First-principles data

Task: estimate the r2SCAN result for CsVOBrCl3 (space group P1) (remark: without LO-TO splitting).
Answer: maximum zone-center phonon frequency (no LO-TO splitting) 1064 1/cm